Computed values

hexagonal KCaCO3F in No. 187, (11-20) face, 7.7 Å thick film / r2SCAN / surface formation energy 0.5 J m⁻²
FePdSi4 in R-3m, (11-20) surface, 5.6 Å film / LDA / E_vac − EF 5.0 eV
trigonal CdHgSSe in No. 156, phosphorus incorporated on the selenium sublattice (PSe), on 1 of 9 sublattice sites / PBEsol / substitutional energy 1.8 eV
tetragonal lithium thiophosphate in No. 121, (100) face, 8.3 Å thick film / PW91 (remark: doubtful: it includes the strain energy of another functional's geometry) / surface formation energy 0.5 J m⁻²
monoclinic Ge5Si in No. 8, neutral missing germanium atom (VGe) (next to 2 Ge and 2 Si), 30-atom cell, Si-rich growth conditions / optB88-vdW (remark: doubtful: it includes the strain energy of another functional's geometry) / defect formation enthalpy ΔHf 2.7 eV
Al6As4SbP in Cm / r2SCAN (remark: doubtful: it includes the strain energy of another functional's geometry) / formation energy per atom -0.6 eV atom⁻¹
cubic KSb2 in No. 227 / LDA (remark: doubtful: the k-mesh, or the interpolation on it, may be too coarse) / near-Fermi-level density of states (DOS, window half-width ≈ 0.4 eV) 0.270 states/eV per atom
hexagonal WSeTe in No. 186, arsenic incorporated on the selenium sublattice (AsSe), on 1 of 8 sublattice sites / SevenNet-0+D3(BJ) (machine-learned potential) / substitutional energy 0.8 eV
orthorhombic InAl2PAs2 in No. 44, (100) face, 6.1 Å thick film / PBE / electron affinity (EA) 4.8 eV
AuSe, (010) film, about 8 Å thick / LDA / near-Fermi-level density of states (DOS, window half-width ≈ 0.2 eV) 0.280 states/eV per atom
orthorhombic gold(III) oxide in No. 43, (010) face, 6.5 Å thick film / PBEsol / electron affinity (EA) 6.1 eV
orthorhombic B3SbAs2 in No. 44, (010) face, 15.7 Å thick film / SCAN / electron affinity (EA) 4.7 eV
rhombohedral AgSnTeSe in No. 160, (11-20) face, 8.4 Å thick film / WC / IP 5.1 eV
rhombohedral GaSbTe3 in No. 160, freestanding sheet, 1 layer thick / LDA (remark: doubtful) / E_vac − EF 4.8 eV
Ga2SeS, neutral selenium on the gallium site (SeGa) (next to 1 Ga, 1 S and 2 Se) in a sheet, cell size N_atoms = 36 / PBE / thickness t measured between outermost atomic centres 5.615 Å / average displacement of first-nearest-neighbor atoms away from the defect site 0.208 Å / largest displacement of a host atom 0.646 Å
orthorhombic AuCu2AsSe2S2 in No. 35 / PBE / formation energy per atom -0.1 eV atom⁻¹